First-principles data

Ca8Nb7O32V (space group P1, No. 1)
functional: r2SCAN
net magnetic moment μ: 0.0 Bohr magnetons per atom

hexagonal B2Re
functional: r2SCAN
net magnetic moment μ: 0.0 Bohr magnetons per atom

Mg16Sn15O45(NO3) (space group R3)
functional: r2SCANh
remark: the magnetic order is undecided
net magnetic moment μ: 0.0 Bohr magnetons per atom

F24FeTi7 (space group P-1, No. 2)
functional: r2SCAN+U
net magnetic moment μ: 0.3 Bohr magnetons per atom

Y7ScCr8Te8O48 (space group P-1)
functional: r2SCAN+U
net magnetic moment μ: 0.0 Bohr magnetons per atom

arsenopyrite-type RhP2 (space group P21/c)
functional: r2SCAN
net magnetic moment μ: 0.0 Bohr magnetons per atom

HfTaSe (space group P4/nmm)
functional: r2SCAN+rVV10
net magnetic moment μ: 0.0 Bohr magnetons per atom

B2Co3Y (space group P6/mmm, No. 191)
functional: r2SCAN
net magnetic moment μ: 0.0 Bohr magnetons per atom

hexagonal B2Nb
functional: PBEsol
net magnetic moment μ: 0.0 Bohr magnetons per atom

Cd11Mg4Te16Zn (space group I-42m, No. 121)
functional: HSEsol
net magnetic moment μ: 0.0 Bohr magnetons per atom

Ag2Pm3 (space group P4/mmm, No. 123)
functional: r2SCAN
remark: 4f moments left out
net magnetic moment μ: 0.0 Bohr magnetons per atom

fcc Zr
functional: r2SCAN
net magnetic moment μ: 0.0 Bohr magnetons per atom